Calculated properties

Calculations on Y6GeAs2S3 (C2/m) with r²SCAN yield an unscreened free-carrier plasma energy ħω_p of 4.28 eV, a minimum Drude plasma frequency over polarization directions of 4.21 eV, a lowest plasmon energy of 16.84 eV, a solar energy absorption of an opaque layer of 61 %, a fraction of daylight transmitted by a 10-nm-thick film of 56 % and a width of the hyperbolic frequency range of 0.00 eV.
With r²SCAN+rVV10, we obtain for LaAu2Bi (P63/mmc) an unscreened free-carrier plasma energy ħω_p of 3.42 eV, a minimum Drude plasma frequency over polarization directions of 3.16 eV, a lowest plasmon energy of 10.96 eV, a plasmonic quality factor −ε1/ε2 at 633 nm of 0.22, a solar energy absorption of an opaque layer of 44 % and a fraction of daylight transmitted by a 10-nm-thick film of 29 %.
With r²SCAN+rVV10, we obtain for orthorhombic SrPtBi (Pnma, #62) an unscreened free-carrier plasma energy ħω_p of 3.08 eV, a minimum Drude plasma frequency over polarization directions of 2.51 eV, a lowest plasmon energy of 12.04 eV, a solar energy absorption of an opaque layer of 53 %, a fraction of daylight transmitted by a 10-nm-thick film of 31 % and a width of the hyperbolic frequency range of 0.00 eV.
With r²SCAN, we obtain for hexagonal SrNi4Ga6 (P-6m2, #187) an unscreened free-carrier plasma energy ħω_p of 4.89 eV, a minimum Drude plasma frequency over polarization directions of 3.43 eV, a lowest plasmon energy of 14.29 eV, a plasmonic quality factor −ε1/ε2 at 633 nm of 0.56, a solar energy absorption of an opaque layer of 34 % and a fraction of daylight transmitted by a 10-nm-thick film of 29 %.
Calculations on hexagonal Pd2As (P-62m, #189) with r²SCAN yield an unscreened free-carrier plasma energy ħω_p of 4.04 eV, a minimum Drude plasma frequency over polarization directions of 3.84 eV, a lowest plasmon energy of 16.59 eV, a plasmonic quality factor −ε1/ε2 at 633 nm of 0.30, a solar energy absorption of an opaque layer of 41 % and a fraction of daylight transmitted by a 10-nm-thick film of 25 %.
With r²SCAN, we obtain for rhombohedral Sr5InAl8 (R-3m, #166) an unscreened free-carrier plasma energy ħω_p of 3.03 eV, a minimum Drude plasma frequency over polarization directions of 1.95 eV, a lowest plasmon energy of 11.91 eV, a solar energy absorption of an opaque layer of 41 %, a fraction of daylight transmitted by a 10-nm-thick film of 20 % and a width of the hyperbolic frequency range of 0.00 eV.
With r²SCAN, we obtain for orthorhombic ScCoNi (Imma, #74) an unscreened free-carrier plasma energy ħω_p of 3.44 eV, a minimum Drude plasma frequency over polarization directions of 3.27 eV, a lowest plasmon energy of 10.13 eV, a plasmonic quality factor −ε1/ε2 at 633 nm of 0.27, a solar energy absorption of an opaque layer of 37 % and a fraction of daylight transmitted by a 10-nm-thick film of 20 %.
With r²SCAN, we obtain for orthorhombic NbVW (Cmme, #67) an unscreened free-carrier plasma energy ħω_p of 6.54 eV, a minimum Drude plasma frequency over polarization directions of 5.48 eV, a lowest plasmon energy of 23.04 eV, a plasmonic quality factor −ε1/ε2 at 633 nm of 0.18, a solar energy absorption of an opaque layer of 33 % and a fraction of daylight transmitted by a 10-nm-thick film of 18 %.
Calculations on YNiB4 (I4/mmm) with r²SCAN yield an unscreened free-carrier plasma energy ħω_p of 2.75 eV, a lowest plasmon energy of 19.44 eV, a solar energy absorption of an opaque layer of 49 %, a fraction of daylight transmitted by a 10-nm-thick film of 31 %, a width of the hyperbolic frequency range of 0.00 eV and an interband ε2 averaged over 800–2500 nm of 29.
With r²SCAN, we obtain for tetragonal CoNi2Cu (P4/mmm, #123) an unscreened free-carrier plasma energy ħω_p of 6.72 eV, a minimum Drude plasma frequency over polarization directions of 6.60 eV, a lowest plasmon energy of 11.33 eV, a plasmonic quality factor −ε1/ε2 at 633 nm of 0.82, a solar energy absorption of an opaque layer of 28 % and a fraction of daylight transmitted by a 10-nm-thick film of 24 %.
With r²SCAN, we obtain for Ni2IrSi (Fmmm) an unscreened free-carrier plasma energy ħω_p of 2.91 eV, a minimum Drude plasma frequency over polarization directions of 2.64 eV, a lowest plasmon energy of 20.71 eV, a solar energy absorption of an opaque layer of 40 %, a fraction of daylight transmitted by a 10-nm-thick film of 17 % and a width of the hyperbolic frequency range of 0.00 eV.
Calculations on orthorhombic ZrNb2C3 (Immm, #71) with r²SCAN yield an unscreened free-carrier plasma energy ħω_p of 6.11 eV, a minimum Drude plasma frequency over polarization directions of 5.52 eV, a lowest plasmon energy of 17.35 eV, a solar energy absorption of an opaque layer of 45 %, a fraction of daylight transmitted by a 10-nm-thick film of 50 % and a width of the hyperbolic frequency range of 0.00 eV.
Calculations on tetragonal La2Pd4Ge3As (P4mm, #99) with r²SCAN yield an unscreened free-carrier plasma energy ħω_p of 4.70 eV, a minimum Drude plasma frequency over polarization directions of 4.15 eV, a lowest plasmon energy of 14.17 eV, a solar energy absorption of an opaque layer of 46 %, a fraction of daylight transmitted by a 10-nm-thick film of 37 % and a width of the hyperbolic frequency range of 0.00 eV.
With r²SCAN, we obtain for orthorhombic Au4Zn8Ga (Pmm2, #25) an unscreened free-carrier plasma energy ħω_p of 6.32 eV, a minimum Drude plasma frequency over polarization directions of 5.43 eV, a lowest plasmon energy of 10.79 eV, a plasmonic quality factor −ε1/ε2 at 633 nm of 0.82, a solar energy absorption of an opaque layer of 24 % and a fraction of daylight transmitted by a 10-nm-thick film of 22 %.
With r²SCAN, we obtain for monoclinic Ti3Nb2C4 (C2/m, #12) an unscreened free-carrier plasma energy ħω_p of 3.21 eV, a minimum Drude plasma frequency over polarization directions of 2.75 eV, a lowest plasmon energy of 22.46 eV, a solar energy absorption of an opaque layer of 47 %, a fraction of daylight transmitted by a 10-nm-thick film of 22 % and a width of the hyperbolic frequency range of 0.00 eV.
With r²SCAN, we obtain for eta-Ta2N3 (Pnma, #62) an unscreened free-carrier plasma energy ħω_p of 2.66 eV, a minimum Drude plasma frequency over polarization directions of 1.79 eV, a lowest plasmon energy of 0.85 eV, an above-plasmon transparency window width of 0.00 eV, a solar energy absorption of an opaque layer of 64 % and a fraction of daylight transmitted by a 10-nm-thick film of 44 %.
Calculations on Zr2Ni3Si (R-3m) with r²SCAN yield an unscreened free-carrier plasma energy ħω_p of 3.24 eV, a minimum Drude plasma frequency over polarization directions of 2.96 eV, a lowest plasmon energy of 17.05 eV, a plasmonic quality factor −ε1/ε2 at 633 nm of 0.24, a solar energy absorption of an opaque layer of 40 % and a fraction of daylight transmitted by a 10-nm-thick film of 24 %.
With r²SCAN, we obtain for ScMnSi (P4/nmm) an unscreened free-carrier plasma energy ħω_p of 1.78 eV, a minimum Drude plasma frequency over polarization directions of 1.66 eV, a lowest plasmon energy of 16.63 eV, a solar energy absorption of an opaque layer of 49 %, a fraction of daylight transmitted by a 10-nm-thick film of 27 % and a width of the hyperbolic frequency range of 0.00 eV.
With r²SCAN+rVV10, we obtain for Sr2N (P-3m1) an unscreened free-carrier plasma energy ħω_p of 2.66 eV, a minimum Drude plasma frequency over polarization directions of 1.03 eV, a lowest plasmon energy of 1.30 eV, an interband transition threshold of 1.57 eV, an above-plasmon transparency window width of 0.27 eV and a solar energy absorption of an opaque layer of 69 %.
Calculations on rhombohedral YScS2 (R-3m, #166) with r²SCAN yield an unscreened free-carrier plasma energy ħω_p of 6.28 eV, a minimum Drude plasma frequency over polarization directions of 6.21 eV, a lowest plasmon energy of 2.98 eV, an above-plasmon transparency window width of 0.00 eV, a plasmonic quality factor −ε1/ε2 at 633 nm of 3.2 and a solar energy absorption of an opaque layer of 24 %.
With r²SCAN, we obtain for monoclinic iron disilicide (C2/m, #12) an unscreened free-carrier plasma energy ħω_p of 1.81 eV, a minimum Drude plasma frequency over polarization directions of 1.24 eV, a lowest plasmon energy of 21.63 eV, a solar energy absorption of an opaque layer of 56 %, a fraction of daylight transmitted by a 10-nm-thick film of 22 % and a width of the hyperbolic frequency range of 0.00 eV.
Calculations on Y2RuZn (Fm-3m) with r²SCAN yield an unscreened free-carrier plasma energy ħω_p of 4.82 eV, a lowest plasmon energy of 12.66 eV, a solar energy absorption of an opaque layer of 44 %, a fraction of daylight transmitted by a 10-nm-thick film of 31 % and an interband ε2 averaged over 800–2500 nm of 28.
With r²SCAN, we obtain for tetragonal Ba3Ca12Mg (P4/mmm, #123) an unscreened free-carrier plasma energy ħω_p of 1.90 eV, a minimum Drude plasma frequency over polarization directions of 1.72 eV, a lowest plasmon energy of 8.15 eV, a plasmonic quality factor −ε1/ε2 at 633 nm of 1.4, a solar energy absorption of an opaque layer of 32 % and a fraction of daylight transmitted by a 10-nm-thick film of 59 %.
With r²SCAN, we obtain for monoclinic PdAu4Zn (C2/m, #12) an unscreened free-carrier plasma energy ħω_p of 7.02 eV, a minimum Drude plasma frequency over polarization directions of 6.24 eV, a plasmonic quality factor −ε1/ε2 at 633 nm of 0.85, a solar energy absorption of an opaque layer of 29 %, a fraction of daylight transmitted by a 10-nm-thick film of 34 % and a width of the hyperbolic frequency range of 0.00 eV.
With r²SCAN, we obtain for tetragonal ZrZn12 (I4/mmm, #139) an unscreened free-carrier plasma energy ħω_p of 5.30 eV, a minimum Drude plasma frequency over polarization directions of 4.88 eV, a lowest plasmon energy of 13.01 eV, a solar energy absorption of an opaque layer of 38 %, a fraction of daylight transmitted by a 10-nm-thick film of 13 % and a width of the hyperbolic frequency range of 0.00 eV.
Calculations on monoclinic La2PdSn2 (C2/m, #12) with r²SCAN yield an unscreened free-carrier plasma energy ħω_p of 1.75 eV, a minimum Drude plasma frequency over polarization directions of 1.57 eV, a lowest plasmon energy of 12.41 eV, a solar energy absorption of an opaque layer of 52 %, a fraction of daylight transmitted by a 10-nm-thick film of 30 % and a width of the hyperbolic frequency range of 0.00 eV.
Calculations on tetragonal PdAuBi4 (I4/mcm, #140) with r²SCAN+rVV10 yield an unscreened free-carrier plasma energy ħω_p of 4.34 eV, a lowest plasmon energy of 12.18 eV, a plasmonic quality factor −ε1/ε2 at 633 nm of 0.25, a solar energy absorption of an opaque layer of 32 %, a fraction of daylight transmitted by a 10-nm-thick film of 15 % and a width of the hyperbolic frequency range of 0.00 eV.
With r²SCAN, we obtain for tetragonal Heusler Rh2FeSn an unscreened free-carrier plasma energy ħω_p of 5.16 eV, a minimum Drude plasma frequency over polarization directions of 4.29 eV, a lowest plasmon energy of 16.28 eV, a solar energy absorption of an opaque layer of 44 %, a fraction of daylight transmitted by a 10-nm-thick film of 16 % and a width of the hyperbolic frequency range of 0.00 eV.
Calculations on tetragonal SrMgPd2Ga (I-4m2, #119) with r²SCAN yield an unscreened free-carrier plasma energy ħω_p of 5.27 eV, a minimum Drude plasma frequency over polarization directions of 4.48 eV, a lowest plasmon energy of 9.10 eV, a plasmonic quality factor −ε1/ε2 at 633 nm of 1.4, a solar energy absorption of an opaque layer of 30 % and a fraction of daylight transmitted by a 10-nm-thick film of 42 %.
With r²SCAN, we obtain for tetragonal Ni3CuBe2 (P4/mmm, #123) an unscreened free-carrier plasma energy ħω_p of 5.57 eV, a lowest plasmon energy of 16.48 eV, a plasmonic quality factor −ε1/ε2 at 633 nm of 0.50, a solar energy absorption of an opaque layer of 34 %, a fraction of daylight transmitted by a 10-nm-thick film of 25 % and a width of the hyperbolic frequency range of 0.00 eV.
Calculations on trigonal Y3RhCu2 (P-3m1, #164) with r²SCAN yield an unscreened free-carrier plasma energy ħω_p of 5.15 eV, a minimum Drude plasma frequency over polarization directions of 5.04 eV, a lowest plasmon energy of 11.92 eV, a plasmonic quality factor −ε1/ε2 at 633 nm of 0.44, a solar energy absorption of an opaque layer of 41 % and a fraction of daylight transmitted by a 10-nm-thick film of 45 %.
Calculations on tetragonal Zn2AlTe4 (P-42m, #111) with r²SCAN+rVV10 yield an unscreened free-carrier plasma energy ħω_p of 2.74 eV, a minimum Drude plasma frequency over polarization directions of 2.53 eV, a lowest plasmon energy of 1.52 eV, an above-plasmon transparency window width of 0.00 eV, a solar energy absorption of an opaque layer of 72 % and a fraction of daylight transmitted by a 10-nm-thick film of 89 %.